Cu₂AuZn₂ (space group P4/mbm) was studied in r2SCAN, where its 3d-projected electron count per Cu site in the occupied bands equals 9.8, its Cu 3d-band center vs. E_F (occupied states) equals -3.30 eV, its 5d-projected electron count per Au site in the occupied bands equals 9.8, its Au 5d-band center vs. E_F (occupied states) equals -4.76 eV, its 3d-projected electron count per Zn site in the occupied bands equals 10 and its Zn 3d-band center vs. E_F (occupied states) equals -7.68 eV.